With HSE06, we obtain for the gold-aluminum pair (AuSi–AlSi) in Si (charge 0, spin 1, about C3v symmetry, nucleus: Si with 4 Si at 2.35 to 2.36 Å, 5.94 Å from the atom with the most spin, mean of 6 alike) (remark: the ground state is unsure; the isotropic part lacks core polarization) a principal ²⁹Si hyperfine value (smallest in size) of -5.96 MHz, a principal ²⁹Si hyperfine value (middle in size) of -6.18 MHz and a principal ²⁹Si hyperfine value (largest in size) of -12.7 MHz. With r2SCAN, we obtain for an extra iridium atom in amorphous hydrogenated silicon carbide (a-SiC:H) with H content of 42% (in the 0 charge state, mean over the most stable site of each cell) (remark: the glass is a bond-switching model; charge or spin leaves the guest in some cells) a net spin moment of 1 μB. With LAK on r2SCAN geometries, we obtain for an O atom (bonded to 4 Zn; 2.92 Å from the defect) at an O vacancy holding one H (charge -1; as H on metal; the missing O was bonded to 1 Ga and 3 Zn; nearest metals Zn at 1.7 Å, Ga at 1.9 Å, Zn at 1.9 Å, Zn at 2.0 Å and Zn at 3.5 Å) in amorphous GaZnO_x (Ga/Zn = 1/2) (remark: such values missed their lab check; a learned potential made the glass; it may ionize in a larger cell; metals trap two of the electrons, and in HSE06 such forms are almost never as stable as charge +1) a quadrupole coupling C_Q of ¹⁷O of -1.64 MHz. Calculations on an O atom (bonded to 2 Ga and 1 Zn; 2.64 Å from the defect) at an O vacancy (charge 0; the missing O was bonded to 2 In and 1 Ga; nearest metals In at 1.6 Å, Ga at 1.7 Å, In at 2.2 Å, In at 3.1 Å and Zn at 3.5 Å) in amorphous oxide with a metal composition of In:Ga:Zn = 3:1:1 with r2SCAN (remark: such values missed their lab check; a learned potential made the glass) yield a quadrupole coupling C_Q of ¹⁷O of 5.78 MHz and a field-gradient asymmetry η of 0.32.